DFT-r2SCAN gives Mg4PdSb (C2/c, #15) an ε″ (interband, 0.5 eV) of 31, an ε″ (interband, 0.75 eV) of 34, an ε″ (interband, 1 eV) of 32, an ε″ (interband, 1.25 eV) of 32, an ε″ (interband, 1.5 eV) of 32 and an ε″ (interband, 2 eV) of 25. DFT-r2SCAN predicts that Zr2Co3Si (P63/mmc, #194) has a magnitude of e²qQ/h at the Co site of 17.1 MHz, a frequency of the uppermost Co NQR line of 3.60 MHz, a silicon electric field gradient (Vzz) of -1.47 ×10²¹ V/m² and a η of the EFG at Si of 0.00. DFT-r2SCAN predicts that TiWB4 (Immm) has an average Ti Bader charge of 1.52 e, an average W Bader charge of 1.11 e and an average B Bader charge of -0.66 e. DFT-r2SCAN gives Y2PdPtAl4 (Amm2, #38) (remark: metallic, and in good metals electrons carry most of the heat) a Pugh's ductility index (B/G) of 1.71, a longitudinal sound velocity vL of 5.25 km s⁻¹, a transverse sound velocity of 3.00 km s⁻¹, a mean sound speed of 3.34 km s⁻¹, a T_Debye of 372 K and a κL,min of 0.88 W/(m·K). DFT-HSE06 predicts that GaMoF6 (R-3, #148) has a calculated direct band gap of 4.39 eV. DFT-r2SCAN predicts that Mg4Ni3Pd (R-3m) (remark: metallic, and in good metals electrons carry most of the heat) has a Pugh's ductility index (B/G) of 2.05, a longitudinal sound velocity vL of 5.41 km s⁻¹, a transverse sound velocity of 2.94 km s⁻¹, a mean sound speed of 3.28 km s⁻¹, a T_Debye of 403 K and a κL,min of 1.1 W/(m·K). DFT-r2SCAN gives α-PbBiVO5 a Pugh's ductility index (B/G) of 1.32, a longitudinal sound velocity vL of 2.58 km s⁻¹, a transverse sound velocity of 1.58 km s⁻¹, a mean sound speed of 1.75 km s⁻¹, a T_Debye of 206 K and a κL,min of 0.50 W/(m·K). DFT-r2SCAN predicts that LiRaCuF6 (P312) has an average Li Bader charge of 0.92 e, an average Ra Bader charge of 1.81 e, an average Cu Bader charge of 1.75 e and an average F Bader charge of -0.75 e.